Calculated properties

Calculations on CsSn2VBr8 [P-1] with r2SCAN+U+rVV10 yield a m_e* of 5.80 m_e. Calculations on PbSmInBr₆ [#163] with r2SCAN+rVV10 yield a m_e* of 2.00 m_e. Calculations on K₃TlBi₂S₆ [#12] with r2SCAN+rVV10 yield a m_e* of 0.93 m_e. With r2SCAN+rVV10, we obtain for Nb3Cl8 [R-3m] a m_e* of 7.30 m_e. With r2SCAN+rVV10, we obtain for C13H15F3N2OS [P21] a m_e* of 27.00 m_e. Calculations on RbTmSnBr₆ [#149] with r2SCAN+rVV10 yield a m_e* of 1.50 m_e. With r2SCAN+rVV10, we obtain for ordered Rb₃AuBr₀.₅Cl₁.₅ [#12] a m_e* of 0.73 m_e. Calculations on YAtCl2 [C2/m] with r2SCAN+rVV10 yield a m_e* of 0.95 m_e. Calculations on CaCdSi₂O₆ [#2] with r2SCAN yield a m_e* of 0.49 m_e. With r2SCAN+rVV10, we obtain for MnSbSe₂I [#12] a m_e* of 0.41 m_e. With r2SCAN+rVV10, we obtain for C₁₄H₁₀Br₂N₂ [#14] a m_e* of 2.60 m_e. With r2SCAN+rVV10, we obtain for C₁₂H₁₄Cl₂N₂ [#58] a m_e* of 5.00 m_e. With r2SCAN, we obtain for bixbyite alumina [#206] a m_e* of 0.40 m_e. With r2SCAN, we obtain for CaSbO2I [P21/m] a m_e* of 0.87 m_e. Calculations on PrYCl₃ [#12] with r2SCAN+rVV10 yield a m_e* of 1.90 m_e. With r2SCAN, we obtain for BiPO4 [P21/m] a m_e* of 0.67 m_e.